{"formula": "monoclinic Cr2Ag2SbS6", "sg": "C2/m", "case": "Nb at the Cr position, 1 out of 6", "xc": "TASK", "total spin moment per cell [μ_B]": 13.99, "largest single-site spin moment (m_max) [μ_B]": 3.260}
{"formula": "perovskite YTiO3", "case": "P at the O position (5-fold site), 1 out of 24", "xc": "r2SCAN+D3(BJ)-ATM", "total spin moment per cell [μ_B]": 7, "largest single-site spin moment (m_max) [μ_B]": 0.727}
{"formula": "monoclinic MgCrO4", "sg": "C2/m", "case": "N at the O position (site 3 of 5), 1 out of 32", "xc": "MS0", "total spin moment per cell [μ_B]": 1, "largest single-site spin moment (m_max) [μ_B]": 0.527}
{"formula": "Sn4GeS5Se5", "case": "neutral S vacancy (site 1 of 5) in a sheet, 30-atom cell", "xc": "r2SCAN+rVV10", "remark": "doubtful: the moment doesn't fit the electron count, so bands are partly filled on this k-mesh", "total spin moment per cell [μ_B]": 0.667, "largest single-site spin moment (m_max) [μ_B]": 0.112}
{"formula": "In3GaTe2Se2", "sg": "P3m1", "case": "Bi substituting for Se (site 4 of 4), 1 in 12", "xc": "SOGGA", "remark": "doubtful", "total spin moment per cell [μ_B]": 0.332, "largest single-site spin moment (m_max) [μ_B]": 0.046}
{"formula": "triclinic K2BaCd2Te4", "sg": "P-1", "case": "Sb at the Cd position, 1 out of 6", "xc": "r2SCAN", "total spin moment per cell [μ_B]": 1, "largest single-site spin moment (m_max) [μ_B]": 0.366}
{"formula": "rhombohedral Tl2MnGeCl6", "sg": "R-3", "case": "neutral native Cl interstitial, 30 atoms per supercell", "xc": "vdW-DF2", "remark": "not the ground state", "total spin moment per cell [μ_B]": 13.97, "largest single-site spin moment (m_max) [μ_B]": 4.313}
{"formula": "cubic CsRbTe", "sg": "F-43m", "case": "neutral Cs-site vacancy, 24 atoms per supercell", "xc": "optB88-vdW", "total spin moment per cell [μ_B]": 0.912, "largest single-site spin moment (m_max) [μ_B]": 0.125}
{"formula": "monoclinic Ca2LaAlN", "sg": "P2/m", "case": "Fe at the Al position, 1 out of 6", "xc": "r2SCAN", "remark": "doubtful", "total spin moment per cell [μ_B]": 0.441}
{"formula": "monoclinic ZnN6", "sg": "C2", "case": "F at the N position (site 4 of 8), F doping level: 2.78%", "xc": "optPBE-vdW", "total spin moment per cell [μ_B]": 2, "largest single-site spin moment (m_max) [μ_B]": 0.632}
{"formula": "triclinic Bi2S3", "sg": "P-1", "case": "Ti at the Bi position (site 2 of 3), 1 out of 12", "xc": "OFR2", "total spin moment per cell [μ_B]": 1, "largest single-site spin moment (m_max) [μ_B]": 0.823}
{"formula": "rhombohedral MgCd3Zn2O6", "sg": "R3", "case": "neutral Cd-site vacancy, 24 atoms per supercell", "xc": "PBEsol+D3(BJ)", "total spin moment per cell [μ_B]": 2, "largest single-site spin moment (m_max) [μ_B]": 0.438}
{"formula": "cubic BN", "sg": "F-43m", "case": "neutral F in an interstitial position, 54 atoms per supercell", "xc": "mBJ", "total spin moment per cell [μ_B]": 1, "largest single-site spin moment (m_max) [μ_B]": 0.586}
{"formula": "triclinic Pb8Sn2S5Se5", "sg": "P-1", "case": "In at the Sn position, 1 out of 4", "xc": "PBEsol", "remark": "doubtful", "total spin moment per cell [μ_B]": 0.286, "largest single-site spin moment (m_max) [μ_B]": 0.052}
{"formula": "orthorhombic SrSeO3", "sg": "Pnma", "case": "Fe at the Se position, 1 out of 8", "xc": "PBEsol", "total spin moment per cell [μ_B]": 4, "largest single-site spin moment (m_max) [μ_B]": 2.679}
{"formula": "β-InSe", "case": "B at the Se position, 1 out of 16", "xc": "BEEF-vdW", "total spin moment per cell [μ_B]": 0.997, "largest single-site spin moment (m_max) [μ_B]": 0.203}
{"formula": "rhombohedral Y6VO12", "sg": "R-3", "case": "neutral Li in an interstitial position, 38 atoms per supercell", "xc": "BLYP+U", "remark": "doubtful: a missing or small moment may come from starting with too little spin, or none", "total spin moment per cell [μ_B]": 0.001, "largest single-site spin moment (m_max) [μ_B]": 0.000}
{"formula": "h-YInO3", "case": "Te at the In position, 1 out of 6", "xc": "r2SCAN+rVV10", "remark": "doubtful", "total spin moment per cell [μ_B]": 0.500, "largest single-site spin moment (m_max) [μ_B]": 0.088}
{"formula": "monoclinic Mn4SnO8", "sg": "C2/m", "case": "S at the O position (site 2 of 3), 1 out of 16", "xc": "PBEsol", "remark": "not the ground state", "total spin moment per cell [μ_B]": 32, "largest single-site spin moment (m_max) [μ_B]": 3.422}
{"formula": "trigonal Na2LiCoH6", "sg": "P-3m1", "case": "neutral Co on the Li site, 60 atoms per supercell", "xc": "r2SCAN+rVV10", "total spin moment per cell [μ_B]": 2, "largest single-site spin moment (m_max) [μ_B]": 1.592}
{"formula": "hexagonal W2MoSe2Te4", "sg": "P-6m2", "case": "neutral native W interstitial, 36 atoms per supercell", "xc": "r2SCAN+rVV10", "remark": "doubtful: the moment doesn't fit the electron count, so bands are partly filled on this k-mesh", "total spin moment per cell [μ_B]": 0.889, "largest single-site spin moment (m_max) [μ_B]": 0.192}
{"formula": "hexagonal beta-CuCNS", "case": "Zn at the C position, 1 out of 8", "xc": "r2SCAN", "total spin moment per cell [μ_B]": 2, "largest single-site spin moment (m_max) [μ_B]": 1.056}
{"formula": "SrPuO4", "sg": "R-3m", "case": "Ta substituting for Pu, 25% Ta", "xc": "PBEsol", "total spin moment per cell [μ_B]": 5, "largest single-site spin moment (m_max) [μ_B]": 1.772}
{"formula": "rhombohedral GeSb2Te4", "sg": "R3m", "case": "vanadium at the Ge position, 1 out of 4", "xc": "r2SCAN+rVV10", "total spin moment per cell [μ_B]": 3, "largest single-site spin moment (m_max) [μ_B]": 2.680}
{"formula": "orthorhombic Ba2Ta2O7", "sg": "Cmcm", "case": "Cs at the Ba position (12-fold site), 1 out of 8", "xc": "LDA", "remark": "doubtful: the moment doesn't fit the electron count, so bands are partly filled on this k-mesh", "total spin moment per cell [μ_B]": 0.855, "largest single-site spin moment (m_max) [μ_B]": 0.054}
{"formula": "β-NaFeO2-type MgSiN2", "case": "Au at the Si position, Au doping level: 12.5%", "xc": "r2SCAN+D3(BJ)", "total spin moment per cell [μ_B]": 3, "largest single-site spin moment (m_max) [μ_B]": 0.745}
{"formula": "gamma-GaSe", "sg": "R3m", "case": "vanadium at the Se position (site 2 of 2), 1 out of 14", "xc": "HLE16", "total spin moment per cell [μ_B]": 4.998, "largest single-site spin moment (m_max) [μ_B]": 3.527}
{"formula": "LiHAlPO5", "sg": "P-1", "case": "neutral Li-on-Al antisite (site 1 of 2), 36-atom cell", "xc": "PBEsol", "total spin moment per cell [μ_B]": 2, "largest single-site spin moment (m_max) [μ_B]": 0.188}
{"formula": "Si2N2O", "sg": "Cmc21", "case": "Au substituting for Si, 1 in 16", "xc": "BLYP", "total spin moment per cell [μ_B]": 1, "largest single-site spin moment (m_max) [μ_B]": 0.329}
{"formula": "rhombohedral Ga3AlB3N7", "sg": "R3m", "case": "O at the N position (site 7 of 7), O doping level: 3.57%", "xc": "B1WC", "remark": "doubtful", "total spin moment per cell [μ_B]": 0.000, "largest single-site spin moment (m_max) [μ_B]": 0.000}
{"formula": "triclinic CsPH", "sg": "P1", "case": "neutral H-site vacancy (3-fold site), 36 atoms per supercell", "xc": "PBEsol+D3(BJ)", "total spin moment per cell [μ_B]": 1.001, "largest single-site spin moment (m_max) [μ_B]": 0.201}
{"formula": "chalcopyrite AgInS2", "sg": "I-42d", "case": "Ta substituting for Ag, 1 in 10", "xc": "LDA", "remark": "doubtful", "total spin moment per cell [μ_B]": 0.296, "largest single-site spin moment (m_max) [μ_B]": 0.179}